Simulation summary

Task: estimate the DFT (PBEsol) result for the (100) facet of ZrGa2-type TiAl<sub>2</sub> (3.9 Å slab).
Answer: work function 4.22 eV

Q: What does DFT (PBE) give for LaBi<sub>2</sub>GaBr<sub>3</sub> [P4/mmm]?
A: The volume is 35.3 Å³ per atom.

Task: estimate the PBE+D3(BJ) result for ordered PtS<sub>0.75</sub>Se<sub>0.75</sub>Te<sub>0.5</sub> [Pm].
Answer: lattice constant a 4.944 Å, lattice constant b 3.764 Å and lattice constant c 13.01 Å

Task: estimate the RPBE result for neutral H at an interstitial site (H<sub>i</sub>) in AlB2-type TiB<sub>2</sub> (24-atom supercell, Ti-rich conditions) (remark: doubtful: it includes the strain energy of another functional's geometry).
Answer: formation energy 1.68 eV

Q: What does DFT (PBEsol) give for a substitutional In impurity at the Zn site (InZn) in ordered Mg<sub>0.8</sub>Zn<sub>0.2</sub>O [Immm] (sublattice concentration 1/5)?
A: The lattice constant a is 3.013 Å, the lattice constant b is 4.254 Å, the lattice constant c is 15.09 Å, the mean distance from the doped site to its 6 nearest neighbours is 2.208 Å and the change in volume per atom is 2.714 %.

Q: What does r2SCAN+D3(BJ) give for the (110) facet of Ba<sub>2</sub>S<sub>3</sub> [I4<sub>1</sub>md] (8.6 Å slab)?
A: The electron affinity is 1.81 eV.

Q: What does DFT (PBEsol) give for GaAlS3 [C2/m]?
A: The volume is 18.6 Å³ per atom.

Task: estimate the DFT-LDA result for the (001) facet of Fe [Fm-3m] (8.5 Å slab) (remark: doubtful).
Answer: surface energy 4.06 J/m²
In experiments on Fe (phase not stated), the mean surface energy is 1.95 J/m² (crystal-vapour).

Q: What does BLYP give for the (110) facet of Fe<sub>4</sub>Co [I4/m] (13.5 Å slab) (remark: doubtful: it includes the strain energy of another functional's geometry)?
A: The surface energy is 2.13 J/m².

Task: estimate the DFT (r2SCAN) result for a substitutional B impurity at the N site (BN) in HfNbCN [R3m] (sublattice concentration 1/7).
Answer: lattice constant a 3.194 Å, lattice constant c 15.74 Å, mean distance from the doped site to its 6 nearest neighbours 2.269 Å and change in volume per atom 1.050 %

Task: estimate the DFT (r2SCAN) result for a neutral Ga vacancy (site 4 of 5) in Ga5AlN6 [Cm] (36-atom cell).
Answer: calculated widest gap near the Fermi level 1.651 eV and calculated gap between filled and empty levels 0.252 eV

Task: estimate the DFT (PBEsol) result for a substitutional Pb impurity at the In site (PbIn) (next to 1 As and 3 P) in ordered In<sub>0.6</sub>Ga<sub>0.4</sub>P<sub>0.2</sub>As<sub>0.8</sub> [Cm] (sublattice concentration 1/9).
Answer: calculated gap between filled and empty levels 0.000 eV

Task: estimate the PET-OMAD-S (machine-learned potential) result for the (11-20) facet of w-InN (10.7 Å slab).
Answer: surface energy 1.42 J/m²

Task: estimate the DFT (PBEsol) result for Si<sub>6</sub>Ge<sub>5</sub>C [P1] (remark: doubtful: the cell and its end members may not have kept one structure).
Answer: energy of mixing from SiGe and SiC in the Cmc21 structure 31.87 meV/atom

Q: What does rVV10 give for a neutral Al vacancy (site 3 of 3) in TiAl3O6 [R3] (40-atom cell)?
A: The net spin moment of the cell is 1 μB and the largest spin moment on one atom is 0.422 μB.

Q: What does DFT (PBEsol) give for a neutral vacant Li site (VLi) in ordered Na<sub>0.5</sub>Li<sub>0.5</sub>NbO<sub>3</sub> [R3] (cell size N<sub>atoms</sub> = 40)?
A: The calculated widest gap near the Fermi level is 2.923 eV and the calculated gap between filled and empty levels is 0.000 eV.

Task: estimate the DFT (PBE) result for the (001) surface of MoGeSi [Cmcm] (9.3 Å film).
Answer: mean distance to the nearest neighbour 2.567 Å, distance between the film's outermost nuclei 7.352 Å and shortest distance between two atoms 2.550 Å

Q: What does DFT (PBE) give for a substitutional Cu impurity at the Zn site (CuZn) (site 1 of 5) in HgZn<sub>5</sub>S<sub>3</sub>Se<sub>3</sub> [P3m1] (sublattice concentration 1/15)?
A: The calculated widest gap near the Fermi level is 0.632 eV and the calculated gap between filled and empty levels is 0.000 eV.

Q: What does DFT (PBE) give for the (11-20) facet of InAuSb<sub>2</sub> [R3m] (4.5 Å slab) (remark: doubtful)?
A: The density of states within about 0.2 eV of the Fermi level is 0.392 states/eV per atom.

Task: estimate the DFT (PBEsol) result for a neutral Mo-on-Zr antisite defect (MoZr) (site 1 of 2) in HfZr<sub>2</sub>MoB<sub>8</sub> [Pmmm] (relative to the pure elements, supercell of 24 atoms).
Answer: formation energy 2.33 eV

Q: What does HSE06@PBE give for ordered WS<sub>1.5</sub>Se<sub>0.5</sub> [Cm]?
A: The calculated smallest direct gap is 2.025 eV.

Task: estimate the DFT (PBEsol) result for Cs3RbH4 [Pm-3m].
Answer: volume 29.7 Å³ per atom

Task: estimate the PBE+D3(BJ) result for a two-dimensional crystal of ordered HfS<sub>0.5</sub>Se<sub>1.5</sub> [C2/m] (2 layers thick).
Answer: mean distance to the nearest neighbour 2.614 Å, height between the outermost atoms 9.298 Å and mean spacing of the layers 6.067 Å

Q: What does optB88-vdW give for a neutral vacant Mo site (VMo) (site 1 of 2) in MoN [P6<sub>3</sub>/mmc] ((0001)-oriented, in-plane biaxial strain of -0.8%, supercell size 32 atoms)?
A: The density of states within about 0.4 eV of the Fermi level is 0.376 states/eV per atom.

Task: estimate the AM05 result for a neutral N self-interstitial (N<sub>i</sub>) in Mg<sub>3</sub>NF<sub>3</sub> [Pm-3m] (cell size N<sub>atoms</sub> = 28).
Answer: net spin moment of the cell 1 μB and largest spin moment on one atom 0.302 μB

Q: What does DFT (PBEsol) give for ordered Cd<sub>0.5</sub>Hg<sub>0.5</sub>Te [P3m1]?
A: The lattice constant a is 4.598 Å and the lattice constant c is 7.537 Å.

Task: estimate the DFT (PBEsol) result for ordered SnSi<sub>1.5</sub>Ge<sub>0.5</sub>C<sub>2</sub> [P3m1] (remark: doubtful: it includes the strain energy of another functional's geometry).
Answer: energy of mixing from Sn2Si3C5 and Sn2Si3Ge5 in the P3m1 structure -29.15 meV/atom

Task: estimate the revPBE result for a substitutional Sb impurity at the Sn site (SbSn) (site 1 of 3) in ordered Sn<sub>0.375</sub>Si<sub>0.625</sub> [R3m] (8.33% Sb-doped, under +1.6% (0001) epitaxial strain).
Answer: density of states within about 0.4 eV of the Fermi level 0.135 states/eV per atom

Q: What does GLLB-SC give for SnSi3C4 [P3m1]?
A: The calculated band gap is 2.14 eV.

Task: estimate the DFT (r2SCAN) result for the (100) facet of ordered Hf<sub>0.5</sub>Zr<sub>0.5</sub>Si [Pmn2<sub>1</sub>] (7.5 Å slab).
Answer: work function 3.53 eV

Q: What does DFT (r2SCAN) give for a substitutional P impurity at the Si site (PSi) (site 2 of 4) in CSi<sub>7</sub> [P-4m2] (sublattice concentration 1/28)?
A: The lattice constant a is 3.644 Å, the lattice constant c is 10.38 Å, the mean distance from the doped site to its 4 nearest neighbours is 2.295 Å and the change in volume per atom is -0.767 %.

Q: What does DFT (PBE) give for NiCoPd [P3m1]?
A: The volume is 12.6 Å³ per atom.